HISS+SOC gives tetragonal TaGe2 (tantalum digermanide) [I4/mmm] a D(E) averaged from about 0.2 eV below to about 0.2 eV above EF of 0.200 states/eV per atom and an average Fermi velocity of 10.21 10⁵ m/s.
HSE06 predicts that tetragonal AuPd2Zn3 [P4/mmm] (P = 5 GPa) has a D(E) averaged from about 0.2 eV below to about 0.2 eV above EF of 0.198 states/eV per atom.